Computed values

We ran PBEsol+SOC on RhSeSO8 (Cm, monoclinic) and found that its largest spin moment on one atom is 0.516 μB and its largest orbital moment on one atom, in size is 0.009 μB. When beta-Co2P2O7 (spins up-up-down) is calculated with N12-SX, the largest spin moment on one atom is 2.728 μB. We ran HSE06 on Cd4MnS4Se (I-4) (spins ferromagnetic) and found that its largest spin moment on one atom is 4.466 μB. When MnGe4Se5 (I4, tetragonal) is calculated with N12 (remark: not the ground state), the largest spin moment on one atom is 4.091 μB. We ran SOGGA11 on GdSbSO2 (Cm, monoclinic) and found that its largest spin moment on one atom is 6.768 μB. We ran r2SCAN50 on MgBeMn2Te4 (Cm, monoclinic) (+4.5% uniaxial strain along [010], other dimensions held) and found that its largest spin moment on one atom is 4.687 μB. We ran PBE on La6Cr6P17 (Fmm2, orthorhombic) and found that its largest spin moment on one atom is 2.930 μB. When C5H10N2NiO8 (P-1, triclinic) is calculated with DD-RSH-CAM, the largest spin moment on one atom is 1.840 μB. We ran HSE06 on BaLaNiSbO6 (Cm, monoclinic) (at 2 GPa) and found that its largest spin moment on one atom is 1.738 μB. When Rh4CoSi2 (R-3m, rhombohedral) (spins up-up-down) is calculated with optB86b-vdW, the largest spin moment on one atom is 1.634 μB. We ran r2SCAN on FeCu4S5 (I-4, tetragonal) (remark: doubtful) and found that its largest spin moment on one atom is 3.292 μB. We ran rev-vdW-DF2 on FeTeCl7 (P1, triclinic) (at 2 GPa) and found that its largest spin moment on one atom is 3.658 μB.